Simulation summary

crystal	symmetry	case	theory	remark	result
H2P2ZrO6	-	neutral hydrogen monovacancy (VH) in a sheet, 33 atoms per supercell	DFT (PBE)	doubtful	IP 5.57 eV
V-Mo-Pt compound VMoPt4	C2/m	(100) facet, film thickness 16.8 Å	DFT-LDA	-	electronic density of states near the Fermi level (within about 0.2 eV) 0.950 states/eV per atom
vanadium niobium oxide (VNbO4)	P21/c	(010) facet, film thickness 7.1 Å	DFT (PBE)	-	electronic density of states near the Fermi level (within about 0.2 eV) 0.541 states/eV per atom; spin polarisation near the Fermi level 66.00 %; largest on-site spin moment 1.592 μB
Ac(110) surface	Fm-3m	film thickness 7.8 Å	r2SCAN meta-GGA	-	average nearest-neighbor distance ⟨d_NN⟩ 3.884 Å; slab thickness between the outermost nuclei 5.930 Å; shortest nearest-neighbor distance 3.884 Å